Computed values

At the r2SCAN on HSE06 geometries level, Sc on the Si site adjacent to O on the C site (Sc_Si–O_C) in 4H-SiC (P6_3mc) (4H polytype, charge 0, spin 1/2, on the hexagonal site of C and the quasi-cubic site of Si, about C1 symmetry, nucleus: Si with 4 C at 1.83 to 1.90 Å, 3.06 Å from the atom with the most spin) (remark: the isotropic part lacks core polarization) shows a ²⁹Si Fermi contact term of -22.3 MHz and an anisotropic part b of the silicon-29 hyperfine interaction (where A∥ = a + 2b) of -0.79 MHz.
According to r2SCAN on HSE06 geometries, In on Si's site next to S on Si's site in diamond cubic Si (Fd-3m) (charge 0, spin 1/2, about C3v symmetry, nucleus: Si with 4 Si at 2.35 to 2.36 Å, 3.86 Å from the atom with the most spin, mean of 3 alike) (remark: probably depends on the cell's size; the isotropic part lacks core polarization) has a ²⁹Si Fermi contact term of -13.9 MHz and an anisotropic part b of the silicon-29 hyperfine interaction (where A∥ = a + 2b) of -0.74 MHz.